Calculated properties

We ran DFT-LDA on an ultrathin sheet of Ag₂Se₄W (space group I-42m, No. 121) (2-layer) and found that its ionization potential is 5.40 eV. When the (110) facet of Mn₂As₂O₇ (manganese pyroarsenate) (space group C2/m, No. 12) (10.4 Å slab) is calculated with r2SCAN meta-GGA (remark: not the ground state), the calculated band-gap energy is 1.56 eV. We ran HSE03 on the (001) facet of Mg₅Pd₆Sn (space group P2/m, No. 10) (19.9 Å slab) and found that its E_vac − EF is 4.11 eV. We ran GGA-PBEsol on the (010) facet of ordered Rb₀.₂Na₀.₈I (space group C2/m, No. 12) (9.3 Å slab) and found that its γ_surf is 0.19 J m⁻². We ran PBE0 on HLaO₂ (space group P2₁/m, No. 11) and found that its calculated band-gap energy is 6.16 eV. We ran r2SCAN meta-GGA on a neutral tellurium vacancy (V_{Te}) in Bi₂La₃Te (space group P-3m1, No. 164) (24-atom supercell) and found that its mean radial shift ⟨Δr⟩ of the defect's first neighbours (negative if inward) is -0.004 Å and its largest displacement of a host atom is 0.042 Å. When Ti5WRu6 (space group Immm) is calculated with GGA-PBEsol, the density of states N(E) averaged over approximately EF ± 0.4 eV is 0.764 states/eV per atom, the polycrystalline shear modulus in the Voigt-Reuss-Hill approximation is 109.1 GPa, the VRH-averaged elastic modulus E is 285.4 GPa, the Hill-averaged Poisson ratio is 0.308, the longitudinal wave velocity of the polycrystalline aggregate is 6.265 km s⁻¹ and the polycrystalline transverse sound velocity is 3.299 km s⁻¹. We ran GGA-PBEsol on the (100) facet of CoMnSn₄ (space group I422, No. 97) (6.4 Å slab) and found that its net spin moment is 0.54 Bohr magnetons per atom. We ran DFT-LDA on the (110) facet of AgCoHf₄ (space group P4/mmm, No. 123) (8.9 Å slab) and found that its E_vac − EF is 3.63 eV. When the (110) facet of CGe₄ (space group C2/m, No. 12) (14.4 Å slab) is calculated with HSE06 hybrid DFT (remark: doubtful: it includes the strain energy of another functional's geometry), the γ_surf is 0.98 J m⁻². We ran DFT-LDA on GaLuNiSc (space group I4/mmm, No. 139) and found that its calculated band-gap energy is 0.00 eV. When AlRhRuSi (space group F-43m, No. 216) is calculated with DFT-LDA (remark: doubtful: it includes the strain energy of another functional's geometry), the ΔEf is -0.82 eV/atom.